Calculated properties

[r2SCAN] Ba3GeO [Pnma], (120) surface (remark: perhaps lowered by a distortion): surface energy = 0.55 J m⁻²
[r²SCAN+rVV10] BaGeP2 [I-42d], (301) surface: surface energy = 0.80 J m⁻²
[r²SCAN+rVV10] Er2RhSi3 [Fmmm], (110) surface: surface energy = 1.65 J m⁻²
[PBEsol] GaIr3Si2Zr3 [P-62m], (20-21) surface: surface energy = 2.27 J m⁻²
[r²SCAN+rVV10] F7Ge2NbO [P21], (10-1) surface: surface energy = 0.15 J m⁻²
[r2SCAN] Ni6O9Sc2 [P-31m], (2-1-12) surface: surface energy = 1.08 J m⁻²
[r²SCAN+rVV10] Cs3Bi5O9 [P31m], (11-20) surface (remark: may be polar): surface energy = 0.37 J m⁻²
[r2SCAN] diiron trioxide (Fe2O3) [Pbcn], (110) surface: surface energy = 0.76 J m⁻² [experiment: Fe2O3 (R-3c): mean surface energy = 1.357 J/m²]